Simulation summary

MoO2Br on Mo(321) by optB88-vdW//rev-vdW-DF2 (remark: the same calculation in rev-vdW-DF2 missed its lab check on binding energies; some starts fell apart, so it may be short-lived) -> free energy of adsorption with harmonic vibrational contributions at 200 °C and 10 Pa -5.26 eV, free energy of adsorption with harmonic vibrational contributions at 300 °C and 10 Pa -4.95 eV, free energy of adsorption with harmonic vibrational contributions at 400 °C and 10 Pa -4.65 eV